Simulation summary

Cd3BeS2Te2 (Pm), -1.5% biaxial strain in the (001) plane | HSE06 | electron effective mass m*: 0.18 m0
hexagonal Al<sub>4</sub>SiC<sub>4</sub>, pressure: 1.5 GPa | GLLB-SC | electron effective mass m*: 0.35 m0